First-principles data

r2SCAN gives BaNbP2 (R-3m) a near-Fermi-level density of states (DOS, window half-width ≈ 0.2 eV) of 0.612 states/eV per atom, a ⟨v_F⟩ of 3.738 10⁵ m/s, a Hill-averaged shear modulus G_H of 52.73 GPa, an E_VRH of 131.4 GPa, a stiffness matrix element C11 of 141.4 GPa and a stiffness matrix element C12 of 39.68 GPa.
r2SCAN+D3(BJ) gives hexagonal barium fluoride a reciprocal of the direction-averaged inverse hole effective mass of 2.353 m_e and a median photon energy of the optical transitions of 13.64 eV.
PET-OMat-S (machine-learned potential) gives Mn3Pd3Pt2Ni2 (P4mm, #99) a V/N of 14 Å³ per atom.
GAM gives La2NiGaO6 (C2/m, #12) (NM calculation) (remark: doubtful: it includes the strain energy of another functional's geometry) a ΔE relative to the ferromagnetic (FM) start of 186.5 meV per Ni atom.
LDA predicts that NiAgGa4 (P4/mmm, #123) has a theoretical bandgap of 0.0 eV.
N12 predicts that YIrAl (P-62m, #189) (fixed UIrAl cell) has a near-Fermi-level density of states (DOS, window half-width ≈ 0.2 eV) of 0.776 states/eV per atom.
PET-MAD-S 1.6 (machine-learned potential) predicts that Ag2Al2SeS3 (C2, #5) has a bulk elastic modulus of 61 GPa.
r2SCAN gives CuAg3Si2Se6 (P1, #1) a theoretical bandgap of 0.0 eV.